DFT results

When Cu₄MoSO₁₀ [Cm, #8] is calculated with r2SCAN, the DOS near EF (about ±0.4 eV) is 0.399 states/eV per atom and the alloy formation enthalpy from the C2/m parent compounds Cu₂MoO₅ and Cu₂SO₅ is 32.35 meV per atom.
We ran r2SCAN+SOC on Ti substituting for Ta (next to 12 Co, 1 Ta and 3 W) in Ta3WCo8 [P3m1] (1 in 9) and found that its DOS near EF (about ±0.4 eV) is 1.367 states/eV per atom.